Calculations on an In atom (bonded to 6 O; 3.37 Å from the defect) at interstitial H (charge -1; as H on metal; nearest metals Ga at 1.6 Å, In at 2.1 Å, In at 2.7 Å, Zn at 3.3 Å and In at 3.4 Å) in a-InGaZnO4 with r²SCAN (remark: such values missed their lab check, which had only other elements; a learned potential made the glass; usually not the lowest form at this charge) yield a ¹¹⁵In NQCC (C_Q) of 123 MHz and a η (EFG) of 0.76.